When the CuIrPdTi(110) surface in No. 216 (d_slab = 8.5 Å) is calculated with GGA-PBEsol, the specific surface energy is 2.14 J/m². We ran optB88-vdW on Mo(W) (next to 2 S and 4 Se) in S5Se3TaW3 in No. 6 (on 1 of 6 sublattice sites) and found that its density of electronic states g(E) within roughly 0.4 eV on either side of the Fermi level is 0.247 states/eV per atom. We ran HSE on the Ca2O7Ta2(110) surface in No. 12 (d_slab = 16.3 Å) and found that its average nearest-neighbour interatomic distance is 1.931 Å, its slab thickness d between the centres of the outermost atoms is 15.36 Å and its smallest interatomic separation is 1.823 Å. When C5Ti2WZr2 in No. 160 is calculated with HISS, the density of electronic states g(E) within roughly 0.4 eV on either side of the Fermi level is 0.162 states/eV per atom. When the (110) surface of ZrRuFeSn in F-43m (8.9 Å film) is calculated with r²SCAN, the net spin moment is 0.56 μB per atom. When Sb(Ge) (next to 3 Ge and 1 Si) in GeSi3 in No. 6 (on 1 of 8 sublattice sites) is calculated with r²SCAN, the a is 6.771 Å, the lattice parameter b is 3.883 Å, the lattice constant c is 12.81 Å, the average distance from the dopant site to its 4 nearest neighbors is 2.590 Å and the lattice volume change on a per-atom basis is 1.453 %. We ran rVV10 on Mn(Si) in orthorhombic Se2Si (on 1 of 12 sublattice sites) (remark: doubtful) and found that its theoretical largest E_g near the Fermi energy is 0.574 eV. In the lab, undoped Se2Si (phase not stated) shows a band gap of 2.4 eV. When AlAsGa3P2Sb in No. 1 is calculated with rSCAN (remark: doubtful: it includes the strain energy of another functional's geometry), the E_form is -0.43 eV per atom.